First-principles data

ordered VTa0.5Nb0.5O4 [Pm] | LDA (remark: doubtful) | average distance from Ta to its 6 nearest neighbors 1.968 Å
ordered Ta0.5Nb1.5O5 [Cm] | PBEsol | average distance from Ta to its 6 nearest neighbors 1.983 Å | average distance from Nb to its 6 nearest neighbors 1.990 Å
ordered AlTa0.5Nb0.5O4 [Cm] | PBE | average distance from Ta to its 6 nearest neighbors 2.026 Å | average distance from Nb to its 6 nearest neighbors 2.030 Å
AlTaO4 [C2/m] | PBE | average distance from Ta to its 6 nearest neighbors 2.025 Å